First-principles data

An O atom (neighbours Ga at 1.87 Å (which has 4 O), Ga at 1.94 Å (5 O), Zn at 1.99 Å (4 O)) in amorphous InGaZnO$_{4}$ with a low mass density of 5.24 g cm⁻³ (quenched structure 2, no defects, broadening of 1 eV, energy axis shifted so the ZnO peak matches experiment) was studied in LAK with a full core hole on r²SCAN geometries (remark: such values missed their lab check; a learned potential made the glass), where its photon energy at which the O K-edge absorption cross section first reaches 0.25 Mb equals 531.83 eV, its normalized first moment of the O K-edge XAS spectrum over 528–548 eV equals 538.86 eV, its O K-edge XANES peak energy (peak 1 of 4) equals 533.7 eV, its energy of the 2nd of 4 maxima in the oxygen K-edge X-ray absorption spectrum equals 536.4 eV, its O K-edge absorption peak energy (3rd of 4 peaks) equals 541.1 eV and its O K-edge XANES peak energy (peak 4 of 4) equals 545.4 eV.